First-principles data

Formula; Symmetry; Case; Method; Calculated occupied-unoccupied gap [eV]
CdPbTe2; R-3m, No. 166; Br_Te, 1 in 14; r2SCAN meta-GGA; 0.000
BaPbSSe; R3m, No. 160; neutral Pb_i, 28-atom cell; LAK; 0.997